Computed values

Compound; Symmetry; Method; Photon energy at which the direct absorption coefficient reaches 1 μm⁻¹ [eV]; Calculated E_onset − Eg [eV]; Photon energy at which the direct absorption coefficient reaches 10 μm⁻¹ [eV]; Direct optical absorption coefficient α at λ = 589 nm [per μm]; Limiting efficiency of a 0.5-micrometre-thick solar cell based on the direct absorption spectrum [%]
RbK2Tl2Cl5; Immm; r2SCAN shifted to the HSE06 gap + SOC; 3.89; 0.00; 4.42; 0.00; 0.1